Compound, System, Method, Remark, "Zr 3d5/2 core-level binding energy (CLBE, from the surface's pre-adsorption vacuum level, aligned to one measured peak) [eV]"
hydroxylated (-111) face of monoclinic-phase ZrO2 bearing 4.5 bridging OH groups per square nanometer, "surface Zr atom (bonded to 6 O, and to C of the adsorbate; 1.2 Å below the adsorbate-free surface's top heavy atom) beside intact adsorbed 1,3-dimethylimidazol-2-ylidene, adsorbate coverage of 0.75 per nm²", HSE06 ΔSCF on r2SCAN+rVV10 geometries, "its lab check passed, but had no case like this; its calibration, in a metal, may not carry over; a bond of the surface opens; less sure for a transition metal in a compound", 186.26